Relaxed structures from a DFT study of Ga on As's site near the interface of pseudomorphic In0.5Ga0.5As on InP(001)

They can include metastable forms and reference structures, such as a clean host or a free molecule. Learned potentials proposed many of the starting structures, and made any amorphous part.

A periodic cell (As111Ga49In144P80, charge +1, net moment 1 μB), relaxed in HSE06:
384
Lattice="11.8138 11.8138 0 -11.8138 11.8138 0 0 0 35.5036" pbc="T T T"
As -1.536 1.569 0.748
As 1.535 4.339 0.747
As -7.443 7.476 0.748
As -1.535 7.476 0.747
As 4.372 7.476 0.745
As -4.372 10.246 0.746
As 1.535 10.246 0.745
As 7.442 10.246 0.746
As -7.442 13.383 0.746
As -1.535 13.384 0.745
As 4.371 13.383 0.746
As -4.372 16.154 0.744
As 1.535 16.153 0.746
As 7.441 16.153 0.749
As -1.536 19.29 0.745
As 1.534 22.06 0.747
In 0.002 0.003 2.18
Ga -2.952 2.956 2.231
Ga 2.955 2.956 2.229
In -5.906 5.91 2.18
In 0.002 5.91 2.178
In 5.909 5.91 2.176
Ga -8.86 8.863 2.229
Ga -2.952 8.864 2.228
Ga 2.955 8.863 2.228
Ga 8.861 8.863 2.229
In -5.906 11.817 2.177
In 0.002 11.817 2.175
In 5.908 11.817 2.178
Ga -2.952 14.772 2.225
Ga 2.954 14.77 2.228
In 0.001 17.724 2.176
As -1.596 4.459 3.673
As 4.312 4.458 3.67
As -4.309 7.365 3.672
As 1.599 7.364 3.671
As -7.503 10.365 3.67
As -1.595 10.366 3.668
As 4.31 10.365 3.671
As 10.218 10.364 3.672
As -10.214 13.27 3.672
As -4.308 13.273 3.667
As 1.598 13.27 3.67
As 7.505 13.27 3.672
As -1.597 16.272 3.669
As 4.31 16.271 3.671
As -4.308 19.177 3.671
As 1.597 19.177 3.67
In 0.004 2.96 5.115
In -5.905 8.867 5.114
In 0.002 8.868 5.112
In 5.91 8.866 5.113
In -5.902 14.773 5.112
In 0.001 14.773 5.112
In 5.908 14.773 5.114
In 0.003 20.679 5.115
Ga -2.952 5.915 5.158
Ga 2.957 5.913 5.155
Ga -8.856 11.818 5.158
Ga -2.949 11.824 5.151
Ga 2.955 11.82 5.157
Ga 8.863 11.819 5.158
Ga -2.95 17.725 5.157
Ga 2.954 17.726 5.156
As -4.322 4.43 6.605
As 1.59 4.429 6.605
As -1.583 7.404 6.604
As 4.325 7.399 6.605
As -10.225 10.333 6.605
As -4.319 10.343 6.599
As 1.585 10.336 6.605
As 7.493 10.334 6.606
As -7.483 13.304 6.604
As -1.583 13.307 6.604
As 4.322 13.306 6.606
As 10.233 13.305 6.606
As -4.318 16.241 6.606
As 1.584 16.242 6.604
As -1.581 19.21 6.606
As 4.323 19.211 6.603
In 0.007 0.008 8.068
Ga -2.949 2.965 8.069
In -5.906 5.916 8.07
In 0.006 5.92 8.064
In 5.912 5.914 8.068
Ga -8.856 8.865 8.072
Ga -2.953 8.879 8.066
Ga 2.956 8.868 8.07
Ga 8.865 8.867 8.071
In -5.896 11.825 8.073
In 0.001 11.824 8.069
In 5.91 11.823 8.068
Ga -8.851 14.774 8.067
Ga -2.949 14.775 8.074
Ga 2.953 14.777 8.071
In 0.003 17.727 8.073
As -1.588 4.448 9.533
As 4.324 4.437 9.54
As -4.318 7.407 9.53
As 1.595 7.394 9.541
As -7.486 10.341 9.536
As 4.316 10.348 9.538
As 10.229 10.345 9.538
As -1.592 10.354 9.543
As -10.209 13.297 9.534
As 1.589 13.302 9.541
As 7.501 13.302 9.536
As -1.587 16.251 9.547
As 4.313 16.255 9.54
As -4.31 19.203 9.54
As 1.596 19.201 9.544
As -4.307 13.303 9.551
In 0.015 2.971 10.985
Ga -2.95 5.939 10.983
Ga 2.957 5.911 10.999
In -5.907 8.867 11.017
In -0.002 8.872 11.001
In 5.911 8.871 10.997
Ga -8.841 11.821 10.994
Ga -2.948 11.826 11.021
Ga 2.953 11.825 11.001
Ga 8.871 11.831 10.995
In -5.901 14.781 11.015
In 0.002 14.774 11.016
In 5.908 14.78 10.999
Ga -2.949 17.73 11.008
Ga 2.955 17.727 11.015
In 0.006 20.683 11.005
As -4.327 4.482 12.442
As 1.592 4.448 12.474
As -1.582 7.39 12.474
As 4.328 7.386 12.468
As -10.203 10.347 12.459
As -4.321 10.353 12.484
As 1.579 10.361 12.473
As 7.498 10.357 12.462
As -7.482 13.29 12.478
As -1.578 13.298 12.5
As 4.319 13.296 12.47
As 10.246 13.305 12.452
As -4.312 16.267 12.493
As 1.586 16.257 12.491
As -1.577 19.195 12.478
As 4.32 19.193 12.492
Ga -2.931 3.019 13.854
Ga 2.962 2.963 13.918
Ga -8.862 8.868 13.938
Ga -2.952 8.867 13.927
Ga 2.937 8.853 13.898
Ga 8.881 8.891 13.905
In -11.769 11.846 13.917
In 5.922 11.835 13.94
Ga -2.952 14.782 13.949
Ga 2.959 14.77 13.933
In -5.905 5.91 13.976
In 0.005 5.92 13.955
In 5.899 5.92 13.968
In -5.905 11.82 13.973
In 0.006 11.821 13.984
In 0.002 17.729 13.976
As 7.521 13.395 15.312
As -1.589 4.422 15.402
As 4.315 4.413 15.419
As -4.308 7.414 15.418
As 1.599 7.414 15.414
As -7.502 10.319 15.422
As -1.597 10.319 15.422
As 4.3 10.332 15.375
As 10.266 10.346 15.352
As -10.203 13.327 15.411
As -4.309 13.319 15.426
As 1.612 13.319 15.44
As -1.595 16.246 15.443
As 4.31 16.217 15.434
As -4.287 19.247 15.418
As 1.586 19.227 15.437
Ga 8.875 11.894 16.7
Ga 2.927 5.885 16.85
In 0.004 2.962 16.893
Ga -2.945 5.915 16.85
In 5.788 8.782 16.857
In -5.906 8.863 16.913
In -0.005 8.858 16.908
Ga -8.858 11.821 16.859
Ga -2.956 11.814 16.867
Ga 2.96 11.788 16.864
In -5.909 14.768 16.916
In -0.002 14.769 16.921
In 5.951 14.772 16.89
Ga -2.961 17.744 16.89
Ga 2.952 17.724 16.871
In -0.016 20.707 16.91
Ga 7.527 10.46 18.119
As -4.362 4.53 18.344
As -1.535 7.291 18.348
As -10.278 10.435 18.346
As 4.495 13.096 18.331
As -7.444 13.201 18.35
As 10.277 13.195 18.303
As 4.372 19.108 18.35
As 1.525 4.514 18.351
As 4.335 7.251 18.369
As -4.373 10.43 18.35
As 1.533 10.423 18.351
As -1.537 13.199 18.352
As -4.376 16.339 18.355
As 1.538 16.33 18.362
As -1.626 19.218 18.379
In -2.939 2.944 19.871
In 2.939 2.94 19.908
In -5.902 5.91 19.948
In 2.912 8.829 19.908
In -8.861 8.866 19.904
In -2.956 8.859 19.904
In 11.795 11.815 19.932
In 2.998 14.728 19.904
In -2.96 14.763 19.91
In -0.016 5.892 19.954
In -5.91 11.813 19.954
In -0.007 11.807 19.953
In -5.923 17.69 19.968
In -0.034 17.757 19.952
In 8.71 8.909 20.07
In 5.859 11.75 20.164
P 1.452 1.484 21.401
P -1.483 4.389 21.404
P -4.436 7.402 21.404
P 1.45 7.382 21.419
P -7.38 10.315 21.405
P -1.473 10.311 21.406
P -4.44 13.309 21.408
P 1.485 13.296 21.394
P 7.417 13.292 21.417
P -7.396 16.202 21.417
P -1.473 16.225 21.399
P 4.451 16.208 21.396
P 1.469 19.22 21.4
P -1.473 22.14 21.428
P 7.328 7.343 21.485
P 4.377 10.232 21.485
In -0.006 2.943 22.903
In -2.959 5.897 22.86
In 2.94 5.888 22.876
In -0.016 8.849 22.907
In -5.909 8.858 22.898
In -8.87 11.807 22.861
In -2.956 11.81 22.865
In 2.918 11.811 22.909
In 8.881 11.805 22.916
In -5.915 14.752 22.909
In 0.009 14.767 22.889
In 5.903 14.757 22.91
In -2.945 17.682 22.906
In 2.951 17.709 22.855
In 0.002 20.66 22.913
In 5.887 8.813 22.984
P -1.476 13.282 24.344
P 1.484 16.244 24.35
P 4.422 19.18 24.344
P -4.424 4.424 24.354
P 1.47 4.423 24.363
P 4.393 7.34 24.401
P -1.493 7.363 24.358
P -10.335 10.338 24.358
P -4.428 10.339 24.353
P 1.461 10.324 24.376
P 7.384 10.332 24.375
P -7.399 13.271 24.357
P 4.426 13.271 24.361
P 10.339 13.286 24.381
P -4.436 16.225 24.375
P -1.483 19.181 24.365
In -0.009 5.898 25.836
In -2.961 8.853 25.831
In -5.912 11.805 25.831
In -0.014 11.812 25.84
In 5.903 11.804 25.849
In -2.951 14.749 25.839
In -8.866 14.755 25.836
In 2.951 14.763 25.835
In 8.856 14.764 25.846
In 0.004 17.71 25.837
In 5.9 17.713 25.827
In -2.954 20.661 25.848
In 2.954 20.663 25.828
In 0.004 23.617 25.845
In 2.936 8.849 25.858
In -5.911 17.696 25.857
P -1.481 4.426 27.311
P -4.438 7.374 27.299
P 1.46 7.37 27.317
P -7.386 10.327 27.3
P -1.485 10.329 27.305
P 4.424 10.329 27.311
P -10.339 13.282 27.311
P -4.435 13.277 27.305
P 1.473 13.285 27.302
P 7.378 13.284 27.31
P -7.392 16.225 27.316
P -1.476 16.235 27.303
P 4.43 16.238 27.302
P -4.435 19.186 27.311
P 1.476 19.19 27.302
P -1.477 22.143 27.309
In -0.003 2.947 28.783
In -2.96 5.904 28.782
In 2.947 5.897 28.786
In -5.91 8.853 28.777
In -0.01 8.856 28.785
In 5.904 8.852 28.784
In -8.86 11.804 28.782
In -2.959 11.805 28.784
In 2.948 11.81 28.784
In 8.859 11.807 28.784
In -5.907 14.754 28.784
In -0.001 14.762 28.78
In 5.903 14.764 28.782
In -2.952 17.711 28.782
In 2.953 17.715 28.78
In 0.001 20.666 28.781
P -1.485 13.292 30.248
P -4.427 16.229 30.25
P 1.481 16.232 30.249
P -1.483 19.198 30.25
P 4.423 19.199 30.25
P 1.476 4.416 30.255
P -1.49 7.386 30.254
P 4.42 7.384 30.251
P -4.43 10.321 30.251
P 1.477 10.325 30.25
P 7.386 10.325 30.251
P -7.391 13.288 30.253
P 4.421 13.294 30.251
P 10.329 13.293 30.252
P 7.385 16.233 30.251
P 1.481 22.137 30.251
In -0.004 5.904 31.707
In -2.958 8.857 31.747
In 2.951 8.857 31.742
In -5.908 11.807 31.708
In -0.002 11.811 31.706
In 5.906 11.811 31.705
In -8.862 14.761 31.744
In -2.954 14.763 31.742
In 2.952 14.765 31.744
In 8.858 14.764 31.743
In -5.908 17.716 31.704
In 0 17.717 31.705
In 5.905 17.718 31.707
In -2.954 20.67 31.742
In 2.953 20.67 31.743
In 0 23.623 31.705
P -1.474 4.449 33.198
P 4.434 4.448 33.196
P -4.439 7.359 33.2
P 1.468 7.36 33.196
P -7.38 10.354 33.199
P -1.473 10.357 33.197
P 4.434 10.356 33.195
P 10.341 10.356 33.196
P -10.345 13.266 33.197
P -4.437 13.266 33.196
P 1.469 13.267 33.196
P 7.376 13.267 33.197
P -1.472 16.263 33.195
P 4.434 16.263 33.198
P -4.438 19.174 33.195
P 1.47 19.173 33.197
In 0 2.952 34.648
In -5.908 8.859 34.65
In 0 8.86 34.648
In 5.907 8.86 34.646
In -5.907 14.766 34.646
In 0.001 14.767 34.647
In 5.907 14.767 34.649
In 0 20.674 34.647
In -2.954 5.906 34.697
In 2.953 5.906 34.694
In -8.861 11.813 34.695
In -2.953 11.814 34.695
In 2.954 11.814 34.694
In 8.861 11.813 34.695
In -2.953 17.721 34.692
In 2.954 17.72 34.695

A periodic cell (As111Ga49In144P80), relaxed in HSE06:
384
Lattice="11.8138 11.8138 0 -11.8138 11.8138 0 0 0 35.5036" pbc="T T T"
As -1.536 1.569 0.747
As 1.535 4.339 0.747
As -7.444 7.475 0.747
As -1.535 7.476 0.747
As 4.372 7.476 0.747
As -4.372 10.246 0.747
As 1.536 10.246 0.746
As 7.442 10.246 0.746
As -7.443 13.384 0.746
As -1.534 13.385 0.747
As 4.372 13.383 0.746
As -4.372 16.155 0.745
As 1.535 16.153 0.747
As 7.441 16.152 0.747
As -1.536 19.291 0.746
As 1.533 22.06 0.746
In -0.001 0.001 2.181
Ga -2.954 2.954 2.231
Ga 2.953 2.954 2.231
In -5.908 5.907 2.179
In 0 5.908 2.181
In 5.907 5.909 2.18
Ga -8.863 8.861 2.228
Ga -2.954 8.862 2.229
Ga 2.954 8.862 2.231
Ga 8.86 8.862 2.231
In -5.907 11.815 2.179
In 0.002 11.816 2.178
In 5.907 11.815 2.18
Ga -2.953 14.771 2.228
Ga 2.953 14.768 2.229
In -0.001 17.723 2.178
As -1.599 4.455 3.673
As 4.31 4.455 3.672
As -4.311 7.361 3.669
As 1.597 7.362 3.672
As -7.507 10.362 3.668
As -1.597 10.363 3.668
As 4.309 10.362 3.673
As 10.216 10.362 3.673
As -10.217 13.268 3.672
As -4.31 13.271 3.667
As 1.597 13.269 3.671
As 7.503 13.268 3.673
As -1.598 16.27 3.67
As 4.309 16.268 3.671
As -4.31 19.176 3.673
As 1.595 19.176 3.67
In -0.001 2.954 5.117
In -5.911 8.86 5.112
In -0.001 8.864 5.116
In 5.907 8.862 5.119
In -5.905 14.769 5.117
In 0 14.77 5.114
In 5.905 14.769 5.118
In 0 20.675 5.119
Ga -2.956 5.91 5.159
Ga 2.954 5.909 5.159
Ga -8.86 11.813 5.159
Ga -2.952 11.819 5.153
Ga 2.953 11.817 5.16
Ga 8.86 11.815 5.162
Ga -2.952 17.722 5.161
Ga 2.952 17.722 5.157
As -4.326 4.426 6.607
As 1.585 4.423 6.604
As -1.589 7.398 6.604
As 4.322 7.394 6.608
As -10.229 10.329 6.608
As -4.325 10.335 6.592
As 1.582 10.333 6.607
As 7.491 10.331 6.609
As -7.487 13.296 6.605
As -1.584 13.302 6.603
As 4.32 13.302 6.608
As 10.229 13.3 6.608
As -4.321 16.237 6.608
As 1.583 16.239 6.604
As -1.583 19.206 6.609
As 4.32 19.206 6.604
In 0.001 0 8.075
Ga -2.956 2.958 8.075
In -5.912 5.91 8.075
In -0.003 5.911 8.066
In 5.908 5.909 8.075
Ga -8.86 8.858 8.076
Ga -2.963 8.873 8.066
Ga 2.951 8.864 8.075
Ga 8.861 8.861 8.078
In -5.901 11.812 8.073
In -0.001 11.82 8.074
In 5.905 11.817 8.075
Ga -8.857 14.766 8.069
Ga -2.95 14.769 8.076
Ga 2.95 14.773 8.075
In 0.002 17.721 8.078
As -1.594 4.44 9.536
As 4.317 4.427 9.537
As -4.325 7.401 9.533
As 1.586 7.386 9.537
As -7.491 10.332 9.54
As -1.604 10.349 9.535
As 4.312 10.341 9.542
As 10.223 10.338 9.543
As -10.216 13.29 9.537
As -4.308 13.288 9.542
As 1.588 13.299 9.543
As 7.496 13.295 9.542
As -1.588 16.244 9.547
As 4.31 16.249 9.545
As -4.315 19.198 9.544
As 1.593 19.196 9.548
In 0.005 2.96 10.994
Ga -2.959 5.93 10.991
Ga 2.949 5.904 10.997
In -5.913 8.859 11.027
In -0.018 8.865 10.992
In 5.905 8.863 11.009
Ga -8.85 11.811 11.002
Ga -2.95 11.822 11.025
Ga 2.949 11.821 11.007
Ga 8.861 11.818 11.008
In -5.904 14.761 11.003
In 0 14.77 11.023
In 5.902 14.769 11.01
Ga -2.951 17.721 11.013
Ga 2.951 17.721 11.022
In -0.001 20.674 11.014
As 1.584 4.439 12.472
As -4.332 4.47 12.451
As -1.589 7.383 12.472
As 4.313 7.37 12.46
As -10.215 10.341 12.468
As -4.323 10.349 12.488
As 7.491 10.347 12.473
As 1.559 10.353 12.454
As -7.487 13.28 12.475
As -1.578 13.292 12.505
As 4.322 13.282 12.482
As 10.237 13.295 12.459
As -4.319 16.241 12.471
As 1.584 16.252 12.498
As -1.585 19.191 12.484
As 4.316 19.186 12.502
Ga -2.947 2.997 13.873
Ga -2.952 8.863 13.931
Ga 2.919 8.854 13.881
Ga 8.855 8.866 13.93
In -11.794 11.825 13.937
Ga -8.858 14.766 13.919
Ga -2.953 14.783 13.949
Ga 2.959 14.762 13.94
In -5.918 17.706 13.943
Ga 2.942 20.675 13.947
In -0.003 5.912 13.959
In -5.908 11.819 13.977
In 0.015 11.817 13.99
In 5.909 11.809 13.972
In -0.005 17.727 13.981
In 5.905 17.713 13.988
As 7.531 13.363 15.34
As -1.595 4.413 15.402
As 4.305 4.404 15.408
As -4.309 7.408 15.423
As 1.593 7.404 15.404
As -7.506 10.318 15.425
As -1.594 10.315 15.424
As 4.279 10.277 15.354
As 10.231 10.347 15.374
As -10.214 13.319 15.407
As -4.311 13.319 15.427
As 4.311 16.204 15.448
As -4.344 19.213 15.383
As 1.575 19.225 15.449
As 1.624 13.309 15.452
As -1.602 16.248 15.452
Ga 8.882 11.892 16.803
In 0.017 2.976 16.898
Ga -2.946 5.905 16.857
Ga 2.933 5.889 16.852
In 5.84 8.834 16.893
In -5.909 8.861 16.915
In 0.006 8.854 16.908
Ga -8.866 11.822 16.862
Ga -2.953 11.815 16.865
Ga 2.998 11.763 16.854
In 5.948 14.738 16.903
In -5.913 14.777 16.913
In 0.004 14.771 16.918
Ga 2.945 17.716 16.876
Ga -2.988 17.772 16.869
In -0.042 20.708 16.914
Ga 7.407 10.467 18.06
As -4.364 4.518 18.346
As 1.532 4.522 18.349
As -1.531 7.29 18.347
As 4.338 7.255 18.329
As -10.286 10.436 18.347
As -4.373 10.429 18.349
As 1.547 10.419 18.347
As -7.446 13.204 18.348
As 10.31 13.232 18.319
As -4.378 16.347 18.349
As 4.546 13.034 18.359
As -1.534 13.2 18.351
As 1.538 16.326 18.376
As 4.37 19.106 18.352
As -1.681 19.261 18.392
In -0.007 0.021 19.94
In -2.927 2.952 19.889
In 2.947 2.954 19.908
In -5.898 5.906 19.945
In 5.883 5.906 19.947
In 2.949 8.828 19.894
In -8.864 8.87 19.9
In -2.951 8.859 19.901
In -5.91 11.817 19.949
In 0.004 11.804 19.943
In 3.028 14.697 19.885
In -2.962 14.771 19.899
In -0.059 17.782 19.93
In -0.002 5.902 19.955
In 8.671 9.031 20.085
In 6.033 11.664 20.171
P 1.468 1.499 21.41
P -1.47 4.408 21.413
P -4.434 7.404 21.404
P 1.466 7.397 21.415
P -7.38 10.318 21.404
P -1.468 10.314 21.403
P -4.438 13.314 21.403
P 1.491 13.298 21.389
P -7.384 16.218 21.413
P -1.476 16.235 21.391
P 4.45 16.207 21.393
P 1.461 19.225 21.394
P 7.329 7.373 21.466
P 4.401 10.251 21.472
P 7.433 13.332 21.458
P -1.452 22.172 21.453
In 2.947 17.711 22.84
In 0.004 2.956 22.906
In -2.953 5.908 22.864
In 2.947 5.898 22.871
In -5.907 8.861 22.894
In -0.004 8.857 22.901
In -8.861 11.815 22.863
In -2.952 11.815 22.856
In 2.938 11.812 22.889
In 8.897 11.837 22.932
In -5.909 14.764 22.901
In 0.013 14.775 22.872
In 5.908 14.775 22.919
In -2.95 17.705 22.883
In 0.009 20.672 22.914
In 5.88 8.82 22.977
P -4.424 10.344 24.35
P -1.472 13.289 24.337
P 1.484 16.249 24.345
P 4.42 19.183 24.339
P -1.458 1.493 24.402
P -4.42 4.444 24.366
P 1.48 4.435 24.368
P 4.397 7.346 24.406
P -1.484 7.376 24.359
P -10.325 10.346 24.364
P 1.471 10.336 24.37
P 7.389 10.342 24.369
P -7.389 13.281 24.358
P 4.427 13.28 24.361
P -4.428 16.239 24.367
P -1.481 19.19 24.36
In -5.912 5.913 25.829
In -0.003 5.908 25.835
In -8.854 8.854 25.826
In -2.956 8.862 25.828
In -5.905 11.811 25.828
In -0.008 11.819 25.83
In 5.907 11.812 25.841
In -8.859 14.763 25.834
In -2.946 14.758 25.827
In 2.952 14.769 25.829
In 0.004 17.717 25.828
In -2.952 20.671 25.839
In -2.954 2.966 25.851
In 2.938 8.858 25.853
In -11.799 11.811 25.85
In -5.905 17.702 25.852
P -1.474 4.439 27.318
P -4.434 7.386 27.302
P 1.464 7.38 27.319
P -7.379 10.333 27.301
P -1.48 10.339 27.303
P 4.428 10.337 27.31
P -10.329 13.291 27.317
P -4.428 13.286 27.302
P 1.474 13.291 27.301
P 7.381 13.292 27.31
P -7.385 16.232 27.318
P -1.473 16.241 27.3
P 4.43 16.245 27.301
P -4.43 19.193 27.309
P 1.478 19.194 27.3
P -1.473 22.148 27.309
In 0.002 2.954 28.782
In -2.958 5.913 28.783
In 2.952 5.904 28.783
In -5.906 8.861 28.779
In -0.008 8.863 28.782
In 5.906 8.858 28.779
In -8.853 11.809 28.782
In -2.955 11.812 28.78
In 2.95 11.816 28.779
In 8.861 11.813 28.779
In -5.902 14.758 28.782
In 0.001 14.767 28.777
In 5.904 14.769 28.778
In -2.949 17.716 28.778
In 2.953 17.72 28.777
In 0.004 20.67 28.777
P -7.389 7.39 30.249
P 7.389 10.329 30.249
P -1.482 13.297 30.249
P 4.423 13.299 30.25
P -4.423 16.234 30.25
P 1.482 16.236 30.249
P -1.48 19.202 30.249
P 1.484 22.141 30.25
P -1.482 1.483 30.251
P 1.481 4.422 30.256
P -1.487 7.394 30.256
P 4.424 7.39 30.251
P -4.426 10.329 30.253
P 1.48 10.331 30.25
P -7.385 13.293 30.255
P 7.386 16.238 30.25
In 0.001 -0.001 31.703
In -2.954 2.954 31.741
In -5.908 5.907 31.705
In -0.002 5.908 31.706
In -8.86 8.859 31.742
In -2.956 8.862 31.747
In 2.952 8.861 31.741
In 8.861 8.86 31.739
In -5.905 11.811 31.71
In -0.001 11.815 31.705
In 5.906 11.814 31.702
In -8.859 14.765 31.743
In -2.952 14.766 31.742
In 2.953 14.768 31.742
In -5.906 17.719 31.703
In 0.001 17.72 31.704
P -1.472 4.451 33.197
P 4.437 4.452 33.197
P -4.438 7.362 33.199
P 1.471 7.363 33.197
P -7.379 10.357 33.199
P -1.471 10.36 33.199
P 4.436 10.359 33.195
P 10.342 10.358 33.195
P -10.343 13.268 33.197
P -4.435 13.27 33.199
P 1.471 13.27 33.197
P 7.377 13.269 33.195
P -1.47 16.266 33.197
P 4.435 16.265 33.197
P -4.436 19.176 33.195
P 1.47 19.176 33.197
In 0 2.954 34.648
In 0 8.861 34.648
In 5.907 8.861 34.647
In -5.907 14.768 34.648
In 0 14.768 34.648
In 5.907 14.767 34.647
In -0.001 20.675 34.647
In -2.954 5.907 34.696
In 2.954 5.907 34.695
In -5.908 8.86 34.65
In -8.861 11.814 34.695
In -2.953 11.815 34.697
In 2.954 11.814 34.694
In 8.86 11.814 34.694
In -2.953 17.722 34.693
In 2.953 17.721 34.695
